DFT results

PBEsol on HSE06 geometries run on α-quartz SiO2 (space group P3_221), interstitial F atom adjacent to P on the Si site (F(i)–P(Si)), charge +1, spin 1/2, about C1 symmetry, nucleus: P with 4 O at 1.51 to 1.53 Å, part of the defect, 6.15 Å from the atom with the most spin (remark: HSE06, which gave the structure, may spread the hole too far; the isotropic part lacks core polarization; in a test radical the isotropic part was over 25% off the all-electron value) finished: isotropic ³¹P hyperfine coupling constant = -0.23 MHz, dipolar ³¹P hyperfine coupling T (A∥ = A_iso + 2T) = 0.18 MHz
HSE06 ΔSCF on r²SCAN geometries run on amorphous InGaZnO4 quenched at 270 K/ps, Zn atom (neighbours O at 1.95, 2.01 and 2.08 Å; H at 1.64 Å; nearest metal Zn at 3.01 Å; 1.64 Å from the defect) at interstitial H (charge -1; as H on metal; nearest metals Zn at 1.6 Å, Zn at 1.8 Å, In at 2.7 Å, Zn at 3.2 Å and Zn at 3.6 Å) (remark: not checked against measurements; a learned potential made the glass; the structure isn't a minimum in HSE06; usually not the lowest form at this charge; without the cell's charged background, about 0.2 eV higher per unit of positive charge) finished: ΔBE(Zn 2p) relative to the Zn mean in the defect-free film = -0.11 eV